bixbyite indium oxide [Ia-3, cubic], N(O), charge 0, spin 1/2, about C1 symmetry, nucleus: In with 1 N at 2.13 Å and 5 O at 2.17 to 2.25 Å, 2.13 Å from the atom with the most spin by r2SCAN on HSE06 geometries -> ¹¹⁵In nuclear quadrupole coupling constant -193 MHz, Voronoi spin population of the atom -0.007 electrons
InGaZnO4 [P2/m], Ir on Ga's site, Ga and Zn ordered in rows, charge +1, spin 1/2, about Cs symmetry, nucleus: In with 6 O at 2.16 to 2.23 Å, 5.0 Å from the atom with the most spin, mean of 2 alike by r2SCAN on HSE06 geometries -> ¹¹⁵In nuclear quadrupole coupling constant 178 MHz, Voronoi spin population of the atom 0.000 electrons